r2SCAN+rVV10 run on clean W(110) surface, reaction MoCp2H2 → MoH(C5H5)2* + H* (MoCp2H2 = bis(cyclopentadienyl)dihydridomolybdenum) at a full inhibitor layer of butanethiol (bound by BuSH → C4H9S* + ½ H2; 6.1 per nm²), less one molecule per cell,, lateral cell area: 1.48 nm² (remark: not checked against measurements; from a constrained structure, not a true saddle; other bonds change too; the inhibitors move aside, over an unknown barrier; the reference layer relaxed to a lower form; the top may be a constrained point on the way into the layer) finished: ETS relative to the separated reactants = 1.27 eV, ΔETS, inhibited minus uninhibited surface, each at its best site = 6.34 eV
optB88-vdW//r2SCAN+rVV10 run on amorphous HfO2 with 6.7 OH/nm², reaction [CHO2]* + Hf(NMe2)4 → NMe2* + [CHO2]Hf(NMe2)3* (Hf(NMe2)4 = tetrakis(dimethylamido)hafnium) at a full inhibitor layer of HCOOH (bound by HCOOH + OH* → CHO2* + H2O; 6.7 per nm²), less one molecule per cell,, lateral cell area: 1.19 nm² (remark: not checked against measurements; from a constrained structure, not a true saddle; one patch of a glass that a learned potential made) finished: ETS relative to the separated reactants = -1.30 eV
transition-state theory on ωB97M-V//r2SCAN+rVV10 run on H-terminated Si(100)-(2×1), one H per surface dimer atom, H2 adsorbed on a full inhibitor layer of butylphosphonic acid (bound by BuPO3H2 + H* → PC4H10O3* + H2; 5.1 per nm²), surface cell area 1.18 nm², p = 10 Pa (remark: r2SCAN+rVV10 missed its lab check on layers' densities and losses) finished: log10 θ_mol,eq (fractional, non-reactive) at 250 °C = -7.0
r2SCAN+rVV10 run on clean C54-TiSi2(001) surface, H2O adsorbed on a full inhibitor layer of butanal (bound by butanal → C4H7O* + H*; 3.8 per nm²), lateral cell area: 1.57 nm² (remark: the slab has a lower form) finished: adsorption-induced change in cell dipole moment, positive with the positive end outward = -0.24 e Å, Δφ on adsorption = 0.27 eV, zero-point energy (ZPE) contribution to the adsorption energy = 0.06 eV, harmonic adsorption entropy at 250 °C and 1 bar = -113 J/(mol K)